Computed values

With PBEsol+D3(BJ), we obtain for AlInPSb (P3m1) a calculated energy gap of 0.00 eV.
Calculations on the (101) surface of Fe4CoAl (P4/mmm) (10.7 Å film) with BEEF-vdW yield a calculated energy gap of 0.00 eV.